Crystal, Symmetry, System, Theory, Remark, Result, expt.
Ga5B3P8, R3m, -, r²SCAN, -, effective mass of electrons 0.34 m₀, -
Mo6B3C, Amm2, -1.5% biaxial strain in the (001) plane, r2SCAN+D3(BJ)-ATM+SOC, -, atomic volume 11 A^3/atom, -
MgSnN2, I-42d, -1% uniaxial strain along [100], r²SCAN, -, unit-cell parameter c 9.609 Å; crystallographic density Dx 5.106 g/cm³; average nearest-neighbor distance ⟨dNN⟩ 2.079 Å; shortest N nearest-neighbour distance 2.075 Å; longest N bond length in the first coordination shell 2.091 Å; average Poisson strain 0.380 %, -
MnTiNbAu, P4mm, -, AM05, -, net spin moment 0.6 μ_B/atom, -
BaPbCu4O6, C2/m, -, HSE, -, theoretical band gap 0.0 eV, -
alpha-Ga2O3, -, "+4.5% uniaxial strain along [1-100], other dimensions held", HSE, -, theoretical lowest direct bandgap 4.198 eV, "unstrained Ga2O3 (corundum, R-3c): smallest direct gap 5.32 eV"
Hf2TiSe6, P-3m1, -, rVV10, doubtful: the gap is so narrow that the bands may be crossed or inverted, theoretical band gap 0.0 eV, -
Sr2Au, Cmce, -, r²SCAN, -, theoretical band gap 0.0 eV, -